First-principles data

## P6₃/mmc Tl(0001) on a Fm3̄m Cu(111) substrate, lattice match 3
r²SCAN+rVV10 results
interfacial work of separation: 1.74 J m⁻²
shortest nearest-neighbor distance across the interface: 2.60 angstrom
ΔΦ (film relative to the substrate): -1.26 eV

## Fd3̄m Ge(100) on a R3̄m LaCuO₂(011̄2) substrate
r²SCAN+rVV10 results
interfacial work of separation: 0.983 J m⁻²
shortest nearest-neighbor distance across the interface: 1.90 angstrom
interface dipole Δ: 1.83 eV

## Fm-3m SrO(100) on P63/mmc Li3As(0001)
r²SCAN+rVV10 with HSE06 band edges results
barrier height for holes going from the film to the substrate: -2.63 eV
barrier height for electrons going from the substrate to the film: 1.06 eV

## film of LaSi on amorphous ZrO₂
r2SCAN results
remark: a learned potential made the glass; this method failed a lab check: effective work function on HfO₂
Φm,eff: 3.54 eV

## P6₃mc ZnO(112̄0) on a Fd3̄m La₂Sn₂O₇(100) substrate
r²SCAN+rVV10 results
shortest nearest-neighbor distance across the interface: 1.88 angstrom

## film of Pm3̄m KMgF₃(100) on P4/nmm BaHfN₂(001)
r²SCAN+rVV10 with HSE06 band edges results
barrier height for holes going from the film to the substrate: -5.46 eV
barrier height for electrons going from the substrate to the film: 2.20 eV

## P6/mmm YSi₂(112̄0) contact to I4/mcm TlInSe₂(100)
r²SCAN+rVV10 with HSE06 band edges results
remark: this method failed a lab check: a barrier's change between two metals on one substrate
n-type Schottky barrier: -0.179 eV
p-type Schottky barrier: 1.13 eV

## junction between BiScO₃ and BiYO₃ grown on LaInO₃(001)
a dielectric-dependent hybrid+SOC results
remark: this method failed a lab check: barrier for electrons
barrier height for electrons going from the first layer to the second layer: 0.519 eV